Computed values

CsVN2 (Fd-3m) by HSE06 => calculated lowest direct bandgap 1.30 eV, calculated Eg^SOC 1.27 eV